Compound & Space group & Case & Functional & Result \\
\hline
AgLuSrSSe₂ & Cmcm & - & SevenNet-0 (machine-learned potential) & volume 24.3 Å^3/atom \\
LaAu3O4 & Pm-3n & - & HSE06 & formation enthalpy -0.76 eV per atom \\
BaSrW2O8 & I-4 & - & r2SCAN & direction-averaged hole mass m_h (harmonic mean) 2.702 m_e \\
indium sulfide (In₂S₃) & Cc & -4.5% uniaxial strain along [010], other dimensions held & mBEEF & direction-averaged hole mass m_h (harmonic mean) 1.122 m_e \\